Computed values

Compound; Space group; System; Method; Wavenumber below which modes carry 50% of the heat in a polycrystal with 100 nm grains [1/cm]; Wavenumber below which modes carry 90% of the heat in a polycrystal with 100 nm grains [1/cm]
Ba3Ge6O12N2; P-3, #147; at a temperature of 300 K; r²SCAN; 56; 286
Cu2MgO4; R3m, #160; at a temperature of 300 K; r²SCAN; 92; 230
K2MgZn2Se4; C2/m, #12; at a temperature of 300 K; r²SCAN+rVV10; 57; 170
tetragonal Ba2YCu3O6; -; at a temperature of 300 K; r²SCAN; 97; 306
Ba2ScGaSe5; Cmc21, #36; at a temperature of 600 K; r²SCAN+rVV10; 43; 124
Tm(SO4)(OH); P21/c, #14; at a temperature of 600 K; r²SCAN; 49; 209
LaAlTeO6; P-31c, #163; at a temperature of 300 K; r²SCAN; 87; 270
CrSnVO6; P42nm; at 300 K; r²SCAN+U; 109; 290